Computed values

| crystal | space group | system | functional | remark | result |
|---|---|---|---|---|---|
| cubic boron arsenide | F-43m | O_i, under the most favourable growth conditions for the dopant, Δμ_O = -4.07 eV relative to the elemental phase | r²SCAN with HSE06 band edges | a lower state may be missing; not checked against measurements | formation energy at the VBM for charge state 0 3.89 eV; ΔH_f (E_F = E_VBM + E_g/2) 3.89 eV |
| amorphous In-Ga-Zn-O (In:Ga:Zn = 4:2:3) | - | Zn atom (bonded to 3 O; to 4 O without the defect; 3.98 Å from the defect) at interstitial H (charge -1; as H on metal; nearest metals Ga at 1.8 Å, In at 1.8 Å, Zn at 2.5 Å, In at 2.8 Å and Ga at 2.8 Å) | r2SCAN meta-GGA | not checked against measurements; a learned potential made the glass; usually not the lowest form at this charge; without the cell's charged background, about 0.2 eV higher per unit of positive charge; with the core hole its sign may differ | initial-state Zn 1s core-level shift (CLS) from the mean Zn binding energy in the defect-free film 0.53 eV; initial-state Zn 1s core-level binding energy shift relative to the same atom in the defect-free structure 0.22 eV |
| the gas-phase reaction Ti(OEt)4 + H2O → Ti(OH)(OEt)3 + EtOH | - | - | PBE0-D3(BJ) | - | modulus of the imaginary harmonic frequency of the transition structure 817 cm-1; transition-state O-H bond length (bond being broken) 1.244 Å; transition-state Ti-O bond length (bond being broken) 2.064 Å; transition-state O-H bond length (bond being formed) 1.155 Å; transition-state Ti-O bond length (bond being formed) 2.081 Å |
| gaseous W(OH)4 | - | name: tetrahydroxotungsten | ωB97X-D3(BJ) | - | centre-to-ligand W–O distance 1.873 Å; minimum O-W-O angle 91 °; widest angle at tungsten between two W–O bonds 152 ° |
| EtCp adsorbed on Si-terminated NiSi2(111) | - | - | rev-vdW-DF2 | this method missed its lab check | energy of formation from CH4(g) and H2(g) 6.15 eV |
| oxidation of the Si–Sn bond in the SiGeSn cluster model SiF3-SnH3 by HO2⁻ in water | - | stepwise oxidative pathway, 1 M etchant, 3 added explicit waters | ωB97M-V/SMD//B3LYP-D4 | this method missed its lab check; B3LYP-D4 and ωB97M-V disagree, so the saddle may be misplaced | free energy of activation ΔG_act (25 °C, max. rise from reactants or any prior minimum, even off-path) 44.4 kJ/mol; log10 k (Eyring, per bond, k in s⁻¹, 25 °C, 1 M etchant) 5.0 |
| a free-standing (111) film of 5 cation layers cut from monoclinic (P21/c) ZrO2 | - | with 3 NH3 taken up on each face per 49 Å² cell | r²SCAN+rVV10 | not checked against measurements | average bond distance in metal layer 1 counting inward from the surface (mean of top and bottom) 2.146 Å; average bond distance in metal layer 2 counting inward from the surface (mean of top and bottom) 2.141 Å; average bond distance in metal layer 3 counting inward from the surface (mean of top and bottom) 2.142 Å |
| Σ89 (13 3 0)[001] symmetric tilt grain boundary in bcc Mo | - | - | PBEsol + Landauer transport | the same calculation in r2SCAN missed its lab check | specific resistance (resistance × area) 0.706 fΩ m²; mean electron reflection probability 47.3 %; Landauer conductance divided by cross-sectional area 0.6700 ×10¹⁵ S/m² |
| the second transition state in the aqueous cleavage of the Si-N bond of Si(OH)3-NH2 (a cluster model of silicon nitride) by H2F3⁻ | - | 3 further explicit waters, etchant at 1 mol/L, associative path; at this point: Si-N breaks | ωB97M-V/SMD//B3LYP-D4 | - | Wiberg bond index of the Si–N bond to the leaving group 0.12; partial charge on the central Si from IAO population analysis 1.96 e; IAO charge on the leaving N -0.85 e |
| IGZO (InGaZnO4) | P2/m | Sn_In–Zn_Ga, cation-ordered cell, minimum-energy defect configuration for every charge state | HSE06 hybrid DFT | the supercell may bias an open shell's anisotropy; not checked against measurements | formation enthalpy change ΔH_f of the defect (q = +1, E_F = E_VBM) at -1.5% hydrostatic volumetric strain 65 meV; formation enthalpy change ΔH_f of the defect (q = +1, E_F = E_VBM) at +1.5% hydrostatic volumetric strain -68 meV; ΔE_form (-2% biaxial strain, (001) plane, q = +1, E_F at VBM) -106 meV; ΔE_form (+2% biaxial strain, (001) plane, q = +1, E_F at VBM) 162 meV; ΔE^f (q = +1, E_F = E_v, σ ∥ [100], ε = -1%) -13 meV; ΔE^f (q = +1, E_F = E_v, σ ∥ [100], ε = +1%) 13 meV |
| alpha-quartz silica | - | O_i–O_i, charge +1, spin 1/2, about C2 symmetry, nucleus: Si with 4 O at 1.59 to 1.64 Å, 2.82 Å from the atom with the most spin, mean of 2 alike | DD-PBE0 on HSE06 geometries | - | local spin population from Voronoi analysis 0.002 electrons |
| AlH3(N(CH3)3) adsorbed on Al-terminated θ-CuAl2(001) precovered with 1.1 acac per nm² | - | 1.83 nm² cell, acac: acetylacetonate | optB88-vdW//rev-vdW-DF2 | the same calculation in rev-vdW-DF2 missed its lab check on clean surfaces | adsorption energy E_ads (negative = bound) -1.66 eV |
| gas-phase dissociation InMe(NH3)⁺ → InMe⁺ + NH3 | - | - | ωB97M-V//ωB97X-D3(BJ) | not checked against measurements | dissociation energy D_0 1.14 eV |
| bare Ru(0001) | - | reaction RuO4 → RuO4* (between the inhibitors) at a full inhibitor layer of butanethiol (bound by BuSH → C4H9S* + ½ H2; 5.7 per nm²), 1.57 nm² cell | optB88-vdW//r²SCAN+rVV10 | not checked against measurements; the inhibitors move aside, over an unknown barrier; the top may be a constrained point on the way into the layer | ΔE‡ relative to the separated reactants 0.15 eV |
| a Si dangling bond (backed by three C) near the interface of SiO2 on the polar faces of 4H-SiC (model 2) | - | 0.7 Å into the 4H-SiC from interface 1, the Si face, (0001), of 4H-SiC against SiO2, total charge 0, reaction: Si• + H2 → Si-H + H | r²SCAN + harmonic transition-state theory | one path at one site in one model; only H's modes are counted; no tunnelling; the same calculation in HSE06 missed its lab check | k_f,H/k_f,D at 125 °C 4.7; k_f,H/k_f,D at 400 °C 2.8 |
| cubic yttrium oxide | - | N_O–H_i, lowest-energy configuration for each charge state | HSE06 hybrid DFT | not checked against measurements | change in defect formation energy at -1.5% volumetric strain under hydrostatic deformation, charge state 0 51 meV; change in defect formation energy at +1.5% volumetric strain under hydrostatic deformation, charge state 0 -50 meV; strain-induced change in formation energy of the defect in charge state 0, most favourable orientation, (001) biaxial strain of -2% 22 meV; strain-induced change in formation energy of the defect in charge state 0, most favourable orientation, (001) biaxial strain of +2% -97 meV; ΔE_form (-1% strain, uniaxial stress ∥ [110], q = 0, most stable orientation) -7 meV; ΔE_form (+1% strain, uniaxial stress ∥ [110], q = 0, most stable orientation) -41 meV |